Computed values

Crystal & Space group & Method & Surface formation energy [J/m^2] \\
\hline
trigonal CsFeMoO5(10-10) & P3_1, No. 144 & r²SCAN & 0.17 \\